Calculated properties

Q: What does r2SCAN give for Sc2TcCu (space group P4/mmm)?
A: The calculated density is 6.15 g/cc, the energy relative to competing phases is 16 meV atom⁻¹, the atomization energy per atom is 4.80 eV per atom and the electronic density of states at the Fermi level N(EF) is 0.67 per eV per atom.

Task: estimate the r2SCAN result for V7Fe17Ga8 (space group I4mm).
Answer: calculated density 7.95 g/cc, energy relative to competing phases 30 meV atom⁻¹, atomization energy per atom 4.35 eV per atom and electronic density of states at the Fermi level N(EF) 0.36 per eV per atom